DFT results

Formula & Case & Theory & Remark & Result & measured \\
\hline
Pd(111) on SiO2(0001) (quartz structure) & - & r2SCAN+rVV10 with HSE06 band edges & - & electron barrier 2.97 eV & Pd on SiO2 (amorphous): Schottky barrier for electrons = 4.2 eV (film) \\
Cu(001) on a C-terminated MoC(0001) substrate & - & r2SCAN+rVV10 & - & work of separation 4.85 J/m²; work of adhesion (at most twice the metal's surface energy) 4.04 J/m²; contact angle 0 degrees; spacing 1.30 Å & - \\
C-for-Ge substitution at the Al/Ge interface, Al(001) on Ge(001) & 1.55×10¹⁴ per cm² & HSE & another sort of site lies lower; an idealized interface; the same calculation in r2SCAN failed its lab check & energy relative to the main interface site (in place of Ge, in the interior of Ge) 1.03 eV; energy relative to the main interface site (in place of Ge, in the third atomic layer of Ge) 0.86 eV; energy relative to the main interface site (in place of Ge, in the interface) 0.00 eV; energy relative to the main interface site (as an interstitial, in the interface) -0.85 eV & - \\
Ge channel with an a-Ta$_{0.7}$Sr$_{0.3}$O$_{2.05}$ dielectric & - & r2SCAN with hybrid band edges & a learned potential made the glass; this method failed its lab check & electron barrier 2.226 eV; hole barrier 3.285 eV & - \\
Si(111)–ScRh interface & - & r2SCAN with HSE06 band edges & this method failed its lab check & electron barrier 0.40 eV; hole barrier 0.72 eV & - \\
YAl$_{0.25}$In$_{0.75}$O$_3$/KNbO$_3$ interface, pseudomorphic on SrTiO$_3$(001) & - & a dielectric-dependent hybrid + spin-orbit coupling & - & hole barrier from the first layer into the second 0.258 eV; calculated first layer's gap 5.338 eV; calculated second layer's gap 2.983 eV & - \\
hexagonal MoP(10-11)/rhombohedral InF$_3$(0001) interface & - & r2SCAN+rVV10 & this method failed a lab check: work of separation & work of separation 1.13 J/m² & - \\
tetragonal HfSiO$_4$(110)/orthorhombic LaBO$_3$(011) interface & - & r2SCAN+rVV10 & - & work of separation 0.32 J/m²; shortest distance across 2.75 Å; interface dipole -0.30 eV & - \\
monoclinic MoTe$_2$(001)/trigonal TiS$_2$(0001) interface & - & r2SCAN+rVV10 & this method failed a lab check: work of separation & work of separation 0.32 J/m² & - \\
cubic InP(110)/tetragonal InGaP$_2$(100) [zincblende (110)], lattice match 3 & - & r2SCAN+rVV10 with dielectric-dependent hybrid r2SCAN band edges & this method missed its lab check & valence offset (film less substrate) -0.05 eV; conduction offset (film less substrate) -0.41 eV & - \\
InGaAs$_2$(001)–Hf$_2$Ga interface & - & r2SCAN with HSE06 band edges & this method failed its lab check & electron barrier -0.17 eV; hole barrier 0.69 eV & - \\
tetragonal ZnSiAs$_2$(110)/tetragonal CuAlSe$_2$(110) interface & - & r2SCAN+rVV10 & - & work of separation 1.44 J/m²; shortest distance across 2.34 Å; interface dipole 0.04 eV & - \\